When a Cl atom (bonded to Al; accepting an H bond from O; Cl-Al 2.19 Å; one of 3 alike) of intact adsorbed Al2Cl6 on hydroxylated (0001) surface of α-Al₂O₃ with a bridging OH density of 15.3 nm⁻² (coverage 0.73 per nm²) is calculated with r2SCAN+rVV10 (remark: partly dissociated, with a bond stretched by over 18%), the accepted H-bond length (H···acceptor, O donor) is 2.28 Å and the vertical offset Δz from the highest non-H atom of the pre-adsorption surface is 2.6 Å.